{"formula": "amorphous InGaZnO4 (cooled at 270 K/ps)", "case": "defect-free, quenched sample 6", "xc": "LAK ΔSCF on r2SCAN geometries", "remark": "such values missed their lab check; a learned potential made the glass", "change in the mean binding-energy difference O 1s less In 3d (relative to crystalline In2O3) [eV]": 0.20, "change in the mean binding-energy difference O 1s less Ga 2p (relative to crystalline β-Ga2O3) [eV]": -0.35, "change in the mean binding-energy difference O 1s less Zn 2p (relative to crystalline ZnO) [eV]": -0.28}